(11-20)-oriented CdZn3S4 surface (P3m1), 3.9 Å thick film by PBE+D3(BJ) (remark: doubtful: it includes the strain energy of another functional's geometry) → surface energy γ 0.6 J/m2